{"compound": "rhombohedral GaScMgO₄", "space_group": "No. 160", "method": "MACE-MPA-0 (machine-learned potential)", "remark": "without LO-TO splitting", "highest optical phonon frequency at Γ [cm^-1]": 618}
{"compound": "tetragonal Li₃Na₅F₈", "space_group": "No. 139", "method": "PBE", "electron effective mass m* [m₀]": 0.63}
{"compound": "LiSbO2", "space_group": "P4mm", "system": "sheet, 2 layers", "method": "r²SCAN+rVV10", "remark": "doubtful", "ionization potential (IP) [eV]": 4.93}
{"compound": "tetragonal TaP₄(101) surface", "space_group": "No. 123", "system": "10.8 Å film", "method": "PBE", "DOS near EF (about ±0.2 eV) [states/eV per atom]": 0.452}
{"compound": "VNiSi", "space_group": "F-43m", "method": "PBE", "remark": "doubtful", "DOS near EF (about ±0.4 eV) [states/eV per atom]": 0.985, "DOS spin polarization near EF [%]": 69.91}
{"compound": "monoclinic AlGa₇P₆Sb₂", "space_group": "No. 6", "system": "neutral antisite gallium on the antimony sublattice (next to 2 Al and 2 Ga), 32-atom cell, from the pure elements", "method": "PBEsol", "energy of formation [eV]": 1.17}
{"compound": "tetragonal SnGe₂N₄", "space_group": "No. 122", "method": "PBE", "electron effective mass m* [m₀]": 0.12}
{"compound": "TaWSi4", "space_group": "C2/m", "system": "(100) surface, 8.0 Å film", "method": "PBEsol", "DOS near EF (about ±0.2 eV) [states/eV per atom]": 0.546}